First-principles data

| Formula | Symmetry | System | Functional | Result |
|---|---|---|---|---|
| orthorhombic ordered Si₀.₃₇₅Ge₀.₆₂₅ | Pmm2, #25 | - | GFN1-xTB (tight binding) | lowest optical phonon at the zone centre (negative if imaginary) 67.31 cm⁻¹ |
| tetragonal ScTlF₄ | P4/mmm, #123 | under uniaxial strain of +3% in the [001] direction | DFT (PBEsol) | lowest optical phonon at the zone centre (negative if imaginary) -65.83 cm⁻¹; mean electronic relative permittivity 2.741; long-wavelength refractive index (mean over directions) 1.656; birefringence (extraordinary less ordinary index) -0.026 |